Computed values

compound & symmetry & system & theory & remark & result \\
\hline
In-Zn-O in the amorphous phase (In:Zn at. ratio 1:3) & - & hydroxyl's O at an O vacancy holding two H (charge +2) & HSE06 ΔSCF on r²SCAN geometries & a learned potential made the glass; without the cell's charged background, about 0.2 eV higher per unit of positive charge & O 1s ⟨ΔEb⟩ over 4 sites (zero at the mean O binding energy of the film without defects) 1.51 eV; XPS binding-energy shift of O 1s from the oxygen average in the defect-free film (lowest value among 4 sites) 1.34 eV; XPS binding-energy shift of O 1s from the oxygen average in the defect-free film (highest value among 4 sites) 1.60 eV \\
bare Ru(0001) & - & TiI4 adsorbed, 1.01 nm² cell & r²SCAN+rVV10 & - & adsorption-induced dipole moment per cell, positive if its positive end points away from the surface 0.07 e Å; change in work function upon adsorption -0.17 eV; adsorption-energy ZPE correction 0.01 eV; entropy change upon adsorption within the harmonic approximation, T = 250 °C, p = 1 bar -196 J/(mol K) \\
the gas-phase reaction Ir(C5Me5)(CO)2 → Ir(C5Me5)(CO) + CO & - & - & ωB97M-V//PBE0-D3(BJ) & not checked against measurements; a ground state's spin is unsure & bond dissociation enthalpy at 298 K 267.2 kJ mol⁻¹; Gibbs free energy of reaction at 298 K and 1 bar 214 kJ mol⁻¹; Gibbs free energy of reaction at 500 K and 1 bar 177 kJ mol⁻¹; Gibbs free energy of reaction at 700 K and 1 bar 140 kJ mol⁻¹ \\
bare Cu(111) vs. methylated amorphous SiO2 standing in for SiOCH, σ(Si-CH3) = 2.8 nm⁻², σ(OH) = 1.4 nm⁻² & - & initial uptake of bis(cyclopentadienyl)ruthenium after the inhibitor aniline (100 Pa; a layer with a one-molecule gap in each cell wherever it stays), p_precursor = 10 Pa & transition-state theory on rev-vdW-DF2//r²SCAN+rVV10 (no better than guessing on published processes) & this method missed its lab check on sticking probabilities; first steps on ideal surfaces, not a film's selectivity; one patch of a glass that a learned potential made; the slab may have a lower form; this approach missed its lab check on selectivity; uptake on Cu(111) is rough; uptake on SiOCH is rough & log10 uptake rate on Cu(111) minus log10 uptake rate on SiOCH at 150 °C 14.1; log10 uptake rate on Cu(111) minus log10 uptake rate on SiOCH at 250 °C 10.6; log10 uptake rate on Cu(111) minus log10 uptake rate on SiOCH at 350 °C 8.5 \\
Ga-Zn-O in the amorphous phase (Ga:Zn at. ratio 5:1) & - & O atom (neighbours Ga at 1.86 Å (which has 4 O), Ga at 1.90 Å (5 O), Ga at 1.90 Å (5 O); 2.41 Å from the defect) at interstitial H (charge -1; as H on metal; nearest metals Ga at 1.5 Å, Ga at 1.8 Å, Ga at 3.0 Å, Ga at 3.1 Å and Ga at 3.2 Å) & r²SCAN & such values missed their lab check; a learned potential made the glass; usually not the lowest form at this charge & C_Q(¹⁷O) 4.75 MHz; η (EFG) 0.15 \\
IrF6* → IrF5* + F* on Ir(111) already carrying 11.6 × 10¹⁴ Al adatoms/cm² & - & simulation cell of 1.03 nm² in the surface plane & optB88-vdW//rev-vdW-DF2 & the same calculation in rev-vdW-DF2 missed its lab check on clean surfaces' barriers; the surface itself rearranges; an adsorbed state may be short-lived; it may split as it lands; the search may have missed a lower arrangement of the layer; no saddle was found on the path; further bonds break past the saddle & E_max(proposed path) − E(adsorbed reactant) 0.00 eV \\
gas-phase dissociative electron attachment e⁻ + MoCp2Br2 → MoCp2Br + Br⁻ & - & - & B2GP-PLYP-D3(BJ)//ωB97X-D3(BJ) & not checked against measurements & minimum energy thermochemically required for the reaction at 0 K -0.61 eV \\
Rh & Fm-3m & Cr substitutional (CrRh) & r²SCAN & it's magnetic in only some functionals & ΔV_rel, 216-site supercell -0.8 Å3; distance from the point-defect atom to the closest rhodium atom 2.67 angstrom; Bader charge of the Cr defect atom 1.02 e; μ_Cr of the defect atom (local, > 0 if aligned with the cell moment) 2.50 Bohr magnetons \\
amorphous 1:3:2 indium-gallium-zinc oxide & - & O atom (bonded to 2 Ga and 1 Zn; 3.02 Å from the defect) at an O vacancy holding two H (charge 0; as two H on metals; the missing O was bonded to 2 Ga and 1 Zn; nearest metals Ga at 1.9 Å, Ga at 2.0 Å, Zn at 2.2 Å, Ga at 3.1 Å and Ga at 3.2 Å) & r²SCAN & such values missed their lab check; a learned potential made the glass & C_Q(¹⁷O) 4.30 MHz; η (EFG) 0.47 \\
wurtzite ZnO doped with 33.3% Cd on the cation sites & - & no applied stress, one quasirandom Zn32Cd16O48 supercell, lowest-energy route found for polarity inversion of 48 f.u., path unconstrained & DFT-LDA & not checked against measurements & transition-state energy for polarization switching, relative to the initial polar state 56.6 meV per formula unit \\
tetragonal P42/nmc HfO2 with Gd and Ta substituting 12.5% and 12.5% of the cations, respectively & - & fully relaxed, single Hf24Gd4Ta4O64 SQS & r²SCAN+rVV10 & this method missed its lab check & energy referenced to the polar Pca21 structure 9.6 meV per formula unit \\
ψ-Au3In2 & - & r²SCAN geometry & r²SCAN + spin-orbit coupling + Boltzmann transport with a constant mean free path & the same calculation in r2SCAN missed its lab check; the lattice has imaginary phonons at 295 K in one or more functionals & low-field ordinary Hall constant at 295 K for a field applied along the a direction (positive if hole-like) 0.820 ×10⁻¹⁰ m³/C; low-field ordinary Hall coeff. (295 K, B ∥ c, n-type negative) 1.01 ×10⁻¹⁰ m³/C; 295 K ordinary Hall coeff. (low field, avg. over directions, − for electrons, + for holes) 0.882 ×10⁻¹⁰ m³/C \\
missing oxygen atom near the interface of o-Hf0.5Zr0.5O2(100) on a-SiO2 & - & 0.3 Å into the orthorhombic Hf0.5Zr0.5O2 from interface 1, at a site bonded to 1 Hf + 1 Si + 1 Zr & r²SCAN & one site in one model; shallow levels aren't counted & equilibrium defect charge state for EF at the orthorhombic Hf0.5Zr0.5O2 VBM 2 e; preferred charge state with EF at the bottom of the conduction band of orthorhombic Hf0.5Zr0.5O2 -2 e \\
splitting of CH2CNCH2* into CH2N* + CH2C* on the mixed aluminum/rhodium-terminated RhAl(110) surface & - & - & harmonic transition-state theory on rev-vdW-DF2 & this method missed its lab check on barriers & log10 k_fwd (s⁻¹) at 200 °C 2.6; log10 k_fwd (s⁻¹) at 300 °C 4.5; log10 k_fwd (s⁻¹) at 400 °C 5.9; log10 kb (s⁻¹ per site, unit coverages) at 300 °C 3.8 \\
the aqueous reaction Si(CH3)(OSiH3)3 + NH2OH → Si(CH3)(ONH2)(OSiH3)2 + SiH3(OH) & - & undissociated molecules at 1 mol/L in pure water, no explicit solvent & ωB97M-V/C-PCM//B3LYP-D4 & checked against only a few measurements & ΔG_rxn at 25 °C 20.2 kJ mol⁻¹ \\
bare β-Si3N4(0001) & - & Al atom (bonded to 3 N of the surface) of reacted AlCl3 (split into Al (on N) and 3 × Cl (on Si)), coverage 0.67 per nm² & HSE06 ΔSCF on r²SCAN+rVV10 geometries & not checked against measurements; the surface is metastable, as it has a lower form; other products may be lower & Al 2p3/2 chemical shift referenced to the aluminum atom bonded to 3 Cl in the free AlCl3 molecule -1.95 eV \\
gaseous BHFCl & - & name: chlorofluoroborane & ωB97M-V//ωB97X-D3(BJ) & - & energy change of the cation on relaxation from the neutral geometry -0.34 eV \\
the reaction HN(CH3)2* → N(CH3)2* + H* on Mo(111) & - & - & harmonic transition-state theory on rev-vdW-DF2 & this method missed its lab check on barriers & log10 k_fwd (s⁻¹) at 200 °C 7.1; log10 k_fwd (s⁻¹) at 300 °C 8.1; log10 k_fwd (s⁻¹) at 400 °C 8.9; log10 kb (s⁻¹ per site, unit coverages) at 300 °C 1.6; log10 γ at 300 °C, γ = reaction probability per gas-surface collision 0.0 \\
SiBr3I adsorbed on Si-terminated NbSi2(10-12) & - & - & rev-vdW-DF2 & - & change in zero-point energy upon adsorption 0.01 eV; q_Bader(ads) -0.11 e; ΔΦ_ads at an area of 1.53 nm² per adsorbate -0.33 eV; harmonic ν_max of the adsorbate 455 cm^-1 \\
a-Al2O3 with an OH site density of 7.2 sites/nm² & - & reaction O-[C4H12NSi]* + WCl5 → O-WCl4* + [C4H12NSi]Cl at a full inhibitor layer of bis(dimethylamino)dimethylsilane (bound by SiMe2(NMe2)2 + H* → SiC4H12N* + C2H7N; 1.8 per nm²), less one molecule per cell,, lateral cell area: 1.11 nm² & HSE06-D3(BJ)//r²SCAN+rVV10 & not checked against measurements; one patch of a glass that a learned potential made; other bonds change too; the slab has a lower form & ΔE_rxn (separated reactants → adsorbed products) -1.47 eV; reaction energy from the separated reactants to the separated products -0.99 eV \\
α-quartz SiO2(0001) at a coverage of 9.7 F nm⁻² & - & etch step (*O)2SiF2 + HF(g) + HF(g) → (*O)SiF3 + *OH + HF(g) (HF breaking the Si-O back bond, with a second HF as the proton's relay), periodic slab with a lateral area of 1.44 nm² & HSE06-D3(BJ)//r²SCAN+rVV10 with a CCSD(T) cluster correction & not checked against measurements; a better way to the gas may need less & E_des of the gaseous product 0.23 eV \\
TaCl4 adsorbed on the N termination of epsilon-TaN(10-11) & - & - & rev-vdW-DF2 & this method missed its lab check on binding energies & Gibbs adsorption energy within the harmonic approximation at 200 °C and 10 Pa -3.67 eV; Gibbs adsorption energy within the harmonic approximation at 300 °C and 10 Pa -3.37 eV; Gibbs adsorption energy within the harmonic approximation at 400 °C and 10 Pa -3.08 eV \\
CH2CH adsorbed on the (010) surface of NiSi with mixed Ni/Si termination (lattice parameters b < a < c) & - & - & rev-vdW-DF2 & - & minimum adsorbate–surface C–Si distance 1.88 angstrom; minimum adsorbate–surface C–Ni distance 2.27 angstrom; maximum C-H bond length within the adsorbate 1.11 angstrom; d(C–C) in the adsorbate 1.51 angstrom \\
otherwise Br-covered Si(001)-2×1 & - & reaction SiH2Cl2(g) → SiH2Cl* + Cl* (dissociative adsorption) at the two atoms of one dimer (bare Si and bare Si), 2.36 nm² cell & r²SCAN+rVV10 & - & length of the newly formed Si-Si bond in the product 2.37 angstrom; new Cl-Si bond length in the product 2.06 angstrom \\
Al-doped tetragonal HfO2 (P42/nmc, 6.25% cation substitution, 1.56% of O sites vacant for charge compensation) with dopants sequentially filling adjacent cation planes perpendicular to the b axis of the polar phase & - & fully relaxed Hf30Al2O63 supercell & HSE06 on r²SCAN+rVV10 geometries & not checked against measurements & top of the occupied states relative to that of the polar Pca2_1 phase, anion-aligned -0.09 eV; conduction band minimum relative to that of the polar Pca21 phase (aligned at the anions) 0.51 eV \\
AlB2-type ScB2 & - & r²SCAN geometry & LAK + Boltzmann transport with a constant relaxation time & the same calculation in r2SCAN missed its lab check on Hall coefficients for a constant mean free path; a component's sign depends on the scattering that is assumed & low-field ordinary Hall constant at 295 K for a field applied along the a direction (positive if hole-like) 0.922 ×10⁻¹⁰ m³/C; low-field ordinary Hall coeff. (295 K, B ∥ c, n-type negative) 0.218 ×10⁻¹⁰ m³/C; 295 K ordinary Hall coeff. (low field, avg. over directions, − for electrons, + for holes) 0.687 ×10⁻¹⁰ m³/C \\
*SiI2CH3 → *CH3 + *SiI2 on the Si-terminated (110) facet of Mo3Si & - & - & rev-vdW-DF2 & this method missed its lab check & forward activation barrier from the adsorbed reactant 1.48 eV \\
single Ru atom adsorbed on the Co(0001) surface at 1/4 ML S coverage & - & - & RPBE & the same calculation in r2SCAN+rVV10 missed its lab check on metal adatoms; the added element's arrangement is assumed & adatom adsorption energy, E_ads = E(slab+atom) − E(slab) − E(atom) -4.716 eV \\
InGaZnO4 in a low-density amorphous state at 4.75 g/cm³ & - & metal with a share of the trapped electrons at an O vacancy holding one H (charge -1; with two electrons trapped on metals) & HSE06 ΔSCF on r²SCAN geometries & not checked against measurements; a learned potential made the glass; some sites may ionize in a larger cell; most sites are probably less stable than at charge +1 & intersite spread in the chemical shift of the Zn 2p photoelectron binding energy (1σ, restricted to the 4 sites where that atom is Zn) 0.57 eV \\
3C-SiC & F-43m & O on C's site, charge +1, 1 unpaired electron, no free-carrier scattering, 1e20 defects/cm³ & HSE06 (partly with r²SCAN force constants) + T-matrix and Boltzmann transport & the same calculation in r2SCAN missed its lab check on dopants that give free carriers; the defect's scattering is probably a little low; leaves out scattering by the defect's spin or reorientation & phonon thermal conductivity at 300 K with defect-induced force-constant changes but no mass difference 263 W m⁻¹ K⁻¹ \\
bixbyite In2O3 & Ia-3 & Ta interstitial defect (Ta(i)) & r²SCAN & this charge state isn't settled & tantalum Bader net charge at a total defect charge of +5 2.91 e \\
regular Al-O bond near the interface of Al2O3 on Ga-terminated GaAs(001) & - & 1.2 Å into the amorphous Al2O3 from interface 1, the upper cation-terminated (001) face of GaAs against Al2O3, total charge 0, reaction: Al-O + H2 → Al-H + H-O & r²SCAN+rVV10 + transition-state theory with a kT/h prefactor & one path at one site in one model; not checked against measurements & log10(kf/s⁻¹) with zero-point energy correction at 125 °C 2.3; log10(kf/s⁻¹) with zero-point energy correction at 400 °C 6.8; log10 kr (s⁻¹, ZPE-corrected, T = 125 °C) 10.4; log10 kr (s⁻¹, ZPE-corrected, T = 400 °C) 11.6 \\